Computed values

gas-phase dissociative ionization e⁻ + AlCl2(OEt) → AlCl2⁺ + OEt + 2 e⁻ by PBE0-D3(BJ)//ωB97X-D3(BJ) (remark: not checked against measurements; a structure keeps a stray imaginary mode) => thermodynamic energy threshold E_thr at 0 K 12.46 eV
gas-phase dissociative ionization e⁻ + n-C3F7 → C3F6⁺ + F + 2 e⁻, parent molecule: heptafluoropropyl radical by ωB97M-V//ωB97X-D3(BJ) (remark: not checked against measurements) => thermodynamic energy threshold E_thr at 0 K 12.81 eV
F⁺ + Ti + 2e⁻ channel in the electron ionization of gas-phase TiF by ωB97M-V//ωB97X-D3(BJ) (remark: not checked against measurements; a ground state's spin is unsure) => thermodynamic energy threshold E_thr at 0 K 23.17 eV
the gas-phase ion-pair formation e⁻ + MoHF → MoF⁺ + H⁻ + e⁻ by B2GP-PLYP-D3(BJ)//ωB97X-D3(BJ) (remark: not checked against measurements) => thermodynamic energy threshold E_thr at 0 K 9.92 eV
gas-phase dissociative ionization e⁻ + Ti(OEt) → Ti + OEt⁺ (rearranged) + 2 e⁻ by ωB97M-V//ωB97X-D3(BJ) (remark: not checked against measurements; a ground state's spin is unsure) => thermodynamic energy threshold E_thr at 0 K 10.05 eV
process SnF3Cl(g) + e⁻ → SnF2Cl(g) + F⁺(g) + 2e⁻ by r²SCAN-D4//ωB97X-D3(BJ) (remark: not checked against measurements) => thermodynamic energy threshold E_thr at 0 K 22.02 eV
the gas-phase dissociative electron attachment e⁻ + Sn(CH2SiMe3)Cl3 → SnCl3⁻ + CH2SiMe3 by B2GP-PLYP-D3(BJ)//ωB97X-D3(BJ) (remark: not checked against measurements) => thermodynamic energy threshold E_thr at 0 K -1.09 eV
gas-phase dissociative electron attachment e⁻ + GeCl2(OMe2) → GeCl2⁻ + Me2O by B2GP-PLYP-D3(BJ)//ωB97X-D3(BJ) (remark: not checked against measurements) => thermodynamic energy threshold E_thr at 0 K -0.70 eV
electron-attachment-induced cleavage of vapor-phase IrCl2Br2 into neutral IrClBr2 and the atomic chlorine anion by B2GP-PLYP-D3(BJ)//ωB97X-D3(BJ) (remark: not checked against measurements; a ground state's spin is unsure) => thermodynamic energy threshold E_thr at 0 K -1.16 eV
process RuH2F2(g) + e⁻ → RuH2F(g) + F⁺(g) + 2e⁻ by r²SCAN-D4//ωB97X-D3(BJ) (remark: not checked against measurements; a species has a lower, rearranged form) => thermodynamic energy threshold E_thr at 0 K 22.63 eV
production of OH⁻ plus AsO by dissociative attachment of a free electron to vapor-phase AsO(OH) by ωB97M-V//ωB97X-D3(BJ) (remark: not checked against measurements) => thermodynamic energy threshold E_thr at 0 K 2.24 eV
gas-phase dissociative ionization e⁻ + InH3(SMe2) → InH3 + Me2S⁺ + 2 e⁻ by ωB97M-V//ωB97X-D3(BJ) (remark: not checked against measurements) => thermodynamic energy threshold E_thr at 0 K 9.20 eV